First-principles data

cubic CsTl2Cl6 (space group F-43m) | DFT (r2SCAN) | D_calc: 4.67 g/cc | E_hull (compound itself excluded from the hull): 157 meV atom⁻¹ | E_coh per atom: 2.53 eV per atom | DOS(EF): 0.75 per eV per atom
hexagonal Zr2HgC (space group P63/mmc) | DFT (r2SCAN) | D_calc: 9.11 g/cc | E_coh per atom: 5.57 eV per atom | DOS(EF): 0.45 per eV per atom
cubic Ni2AlSi (space group Fm-3m) | DFT (r2SCAN) | D_calc: 6.42 g/cc | E_hull (compound itself excluded from the hull): 37 meV atom⁻¹ | E_coh per atom: 4.93 eV per atom | DOS(EF): 0.28 per eV per atom
Mn2TiO5 (space group Cmc21) | r2SCAN+U | D_calc: 4.31 g/cc | E_hull (compound itself excluded from the hull): 51 meV atom⁻¹
orthorhombic NaBaPd (space group Cmcm), spin-restricted | r2SCAN+rVV10 | D_calc: 4.45 g/cc | E_coh per atom: 2.94 eV per atom | DOS(EF): 0.362 per eV per atom
tetragonal rubidium perchlorate (space group I41/amd) | DFT (r2SCAN) | D_calc: 3.13 g/cc | E_hull (compound itself excluded from the hull): 46 meV atom⁻¹ | E_coh per atom: 2.92 eV per atom; vs observed: RbClO4 (Pnma): density = 3.01 g/cm³
triclinic CuMnO3 (space group P-1) | r2SCAN+U | D_calc: 5.71 g/cc | E_hull (compound itself excluded from the hull): 7 meV atom⁻¹
RbPO3 (space group P21/c) | r2SCAN+rVV10 | D_calc: 3.40 g/cc | E_coh per atom: 5.07 eV per atom
Ba2CoWO6 (space group Fm-3m) | DFT-PBE | D_calc: 7.52 g/cc | E_hull (compound itself excluded from the hull): 45 meV atom⁻¹ | E_coh per atom: 5.89 eV per atom
rhombohedral Cr4Ge3F24 (space group R-3) | r2SCAN+U+rVV10 | D_calc: 4.12 g/cc | E_hull (compound itself excluded from the hull): -2 meV atom⁻¹
tetragonal Ca3Tc4Ru2Si6 (space group I4/mmm) | DFT (r2SCAN) | D_calc: 5.67 g/cc | E_hull (compound itself excluded from the hull): 18 meV atom⁻¹ | E_coh per atom: 5.37 eV per atom | DOS(EF): 0.46 per eV per atom
hexagonal TaNbMoB6 (space group P-6m2) | DFT (r2SCAN) | D_calc: 8.86 g/cc | E_coh per atom: 6.93 eV per atom | DOS(EF): 0.32 per eV per atom